Computed values

gaseous LuI3, name: lutetium triiodide by binary-encounter-Bethe (BEB) theory on Hartree-Fock orbitals with an ωB97M-V threshold (remark: not checked against measurements; Hartree-Fock's electronic state may differ from DFT's) -> electron-impact TICS at 10 eV 0.0754 Å², electron-impact TICS at 12 eV 1.78 Å², electron-impact TICS at 15 eV 5.79 Å², electron-impact TICS at 20 eV 10.7 Å², electron-impact TICS at 30 eV 15.9 Å², electron-impact TICS at 50 eV 18.7 Å²
gaseous Zr(OMe)3(SMe), name: (methanethiolato)trimethoxozirconium by binary-encounter-Bethe (BEB) theory on Hartree-Fock orbitals with an ωB97M-V threshold (remark: not checked against measurements; Hartree-Fock's electronic state may differ from DFT's) -> electron-impact TICS at 10 eV 0.419 Å², electron-impact TICS at 12 eV 1.21 Å², electron-impact TICS at 15 eV 3.46 Å², electron-impact TICS at 20 eV 8.05 Å², electron-impact TICS at 30 eV 15.3 Å², electron-impact TICS at 50 eV 21.5 Å²
gaseous RhI(CO)2, name: dicarbonyliodorhodium by binary-encounter-Bethe (BEB) theory on Hartree-Fock orbitals with an ωB97M-V threshold (remark: not checked against measurements; Hartree-Fock's electronic state may differ from DFT's) -> electron-impact TICS at 10 eV 0.461 Å², electron-impact TICS at 12 eV 1.60 Å², electron-impact TICS at 15 eV 3.58 Å², electron-impact TICS at 20 eV 6.38 Å², electron-impact TICS at 30 eV 10.7 Å², electron-impact TICS at 50 eV 14.1 Å²
gaseous Zr(NHMe)4, name: tetrakis(methylamido)zirconium by binary-encounter-Bethe (BEB) theory on Hartree-Fock orbitals with an ωB97M-V threshold (remark: not checked against measurements; Hartree-Fock's electronic state may differ from DFT's) -> electron-impact TICS at 10 eV 0.813 Å², electron-impact TICS at 12 eV 2.06 Å², electron-impact TICS at 15 eV 4.39 Å², electron-impact TICS at 20 eV 9.79 Å², electron-impact TICS at 30 eV 17.6 Å², electron-impact TICS at 50 eV 24.2 Å²
gaseous Sn(SiH3)2, name: bis(silyl)tin by binary-encounter-Bethe (BEB) theory on Hartree-Fock orbitals with an ωB97M-V threshold (remark: not checked against measurements) -> electron-impact TICS at 10 eV 0.882 Å², electron-impact TICS at 12 eV 2.10 Å², electron-impact TICS at 15 eV 4.27 Å², electron-impact TICS at 20 eV 7.85 Å², electron-impact TICS at 30 eV 12.1 Å², electron-impact TICS at 50 eV 14.1 Å²
gaseous PtBr3, name: platinum tribromide by binary-encounter-Bethe (BEB) theory on Hartree-Fock orbitals with an ωB97M-V threshold (remark: not checked against measurements; Hartree-Fock's electronic state may differ from DFT's) -> electron-impact TICS at 10 eV 0.0214 Å², electron-impact TICS at 12 eV 0.542 Å², electron-impact TICS at 15 eV 2.85 Å², electron-impact TICS at 20 eV 6.83 Å², electron-impact TICS at 30 eV 11.8 Å², electron-impact TICS at 50 eV 15.6 Å²
gaseous Ru(OH)4, name: tetrahydroxoruthenium by binary-encounter-Bethe (BEB) theory on Hartree-Fock orbitals with an ωB97M-V threshold (remark: not checked against measurements; Hartree-Fock's electronic state may differ from DFT's) -> electron-impact TICS at 10 eV 0.0575 Å², electron-impact TICS at 12 eV 0.242 Å², electron-impact TICS at 15 eV 0.792 Å², electron-impact TICS at 20 eV 2.73 Å², electron-impact TICS at 30 eV 6.29 Å², electron-impact TICS at 50 eV 9.73 Å²
gaseous CH2I2, name: diiodomethane by binary-encounter-Bethe (BEB) theory on Hartree-Fock orbitals with an ωB97M-V threshold (remark: not checked against measurements) -> electron-impact TICS at 10 eV 0.175 Å², electron-impact TICS at 12 eV 1.57 Å², electron-impact TICS at 15 eV 3.87 Å², electron-impact TICS at 20 eV 7.10 Å², electron-impact TICS at 30 eV 10.8 Å², electron-impact TICS at 50 eV 13.0 Å²
gaseous IrCl2(NH2), name: amidodichloroiridium by binary-encounter-Bethe (BEB) theory on Hartree-Fock orbitals with an ωB97M-V threshold (remark: not checked against measurements; Hartree-Fock's electronic state may differ from DFT's) -> electron-impact TICS at 10 eV 0.182 Å², electron-impact TICS at 12 eV 0.659 Å², electron-impact TICS at 15 eV 2.18 Å², electron-impact TICS at 20 eV 5.35 Å², electron-impact TICS at 30 eV 9.70 Å², electron-impact TICS at 50 eV 13.3 Å²
gaseous NbCl4, name: niobium tetrachloride by binary-encounter-Bethe (BEB) theory on Hartree-Fock orbitals with an ωB97M-V threshold (remark: not checked against measurements; Hartree-Fock's electronic state may differ from DFT's) -> electron-impact TICS at 10 eV 0.158 Å², electron-impact TICS at 12 eV 0.325 Å², electron-impact TICS at 15 eV 1.35 Å², electron-impact TICS at 20 eV 5.34 Å², electron-impact TICS at 30 eV 10.5 Å², electron-impact TICS at 50 eV 14.6 Å²
gaseous i-Si4H10, name: isotetrasilane by binary-encounter-Bethe (BEB) theory on Hartree-Fock orbitals with an ωB97M-V threshold (remark: not checked against measurements) -> electron-impact TICS at 10 eV 0.0644 Å², electron-impact TICS at 12 eV 0.906 Å², electron-impact TICS at 15 eV 3.27 Å², electron-impact TICS at 20 eV 7.74 Å², electron-impact TICS at 30 eV 13.6 Å², electron-impact TICS at 50 eV 17.0 Å²
gaseous SnCl3(NEtMe), name: trichloro(ethylmethylamido)tin by binary-encounter-Bethe (BEB) theory on Hartree-Fock orbitals with an ωB97M-V threshold (remark: not checked against measurements) -> electron-impact TICS at 10 eV 0.165 Å², electron-impact TICS at 12 eV 0.473 Å², electron-impact TICS at 15 eV 2.22 Å², electron-impact TICS at 20 eV 7.24 Å², electron-impact TICS at 30 eV 14.5 Å², electron-impact TICS at 50 eV 20.6 Å²